DFT results

At the HSE06 level, Pt on Ti's site in rutile TiO2 (P42/mnm) (net spin 1 μB at charge -1 and 0 μB at charge -2) (remark: the spin is unsure; depends on the cell's size; such energies were too low in their lab check) shows a Franck-Condon photoionization energy for electron release from charge -2 of 0.75 eV.

At the DD-r²SCAN level, tungsten on the aluminum site (WAl) in α-Al2O3 (R-3c, No. 167) (μ_tot(q = -3) = 0 μB, μ_tot(q = -4) = 1 μB) (remark: one charge is never the lowest (negative U); a lower electronic state was found; an unsure charge correction; a lower state was found; such values missed their lab check) shows a Franck-Condon photoionization energy for electron release from charge -4 of 3.61 eV and a vertical emission energy for radiative capture of a hole by the defect in charge state -4 of 6.54 eV.

According to HSE06, an interstitial hydrogen atom paired with molybdenum on the indium site (H_i–Mo_In) in bixbyite In2O3 (Ia-3, No. 206) (at the In site with 6 O neighbors (average distance 2.19 Å), spin moment 1 μB in the +3 charge state and 2 μB in the +2 charge state) (remark: the pair isn't bound at some charges; such energies were too low in their lab check) has a Franck-Condon photoionization energy for electron release from charge +2 of 1.63 eV.

According to r2SCAN, the yttrium vacancy (VY) in cubic Y2O3 (at the Y site with 6 O neighbors (average distance 2.28 Å), spin moment 2 μB in the +1 charge state and 1 μB in the 0 charge state) (remark: the host also self-traps holes; such energies were too low in their lab check) has an E_abs for hole photoemission to the valence band from q = +1 (vertical) of 0.88 eV.

At the DD-r²SCAN level, F on O's site next to In on Hf's site in monoclinic HfO2 (P21/c) (on the O site with 3 Hf neighbours at a mean 2.08 Å, net spin 1 μB at charge -1 and 0 μB at charge -2) (remark: one charge is never the lowest (negative U); it has rearranged away from the named sites; such values missed their lab check) shows a Franck-Condon photoionization energy for electron release from charge -2 of 3.74 eV.

According to r2SCAN, bismuth on the lanthanum site (BiLa) in A-type La2O3 (μ_tot(q = +1) = 1 μB, μ_tot(q = 0) = 0 μB) (remark: one charge is never the lowest (negative U); the host also self-traps holes; such energies were too low in their lab check) has an E_abs for hole photoemission to the valence band from q = +1 (vertical) of 1.08 eV.

At the HISS level, technetium on the silicon site (TcSi) in β-Si3N4 (μ_tot(q = -5) = 2 μB, μ_tot(q = -6) = 1 μB) (remark: an unsure charge correction; such values missed their lab check) shows a Franck-Condon photoionization energy for electron release from charge -6 of 1.09 eV and a vertical emission energy for radiative capture of a hole by the defect in charge state -6 of 5.53 eV.

According to HISS, Tc on Zr's site in monoclinic ZrO2 (P21/c) (net spin 2 μB at charge -3 and 1 μB at charge -4, in a metastable form at charge -3) (remark: one charge is never the lowest (negative U); such values missed their lab check) has a Franck-Condon photoionization energy for electron release from charge -4 of 2.01 eV.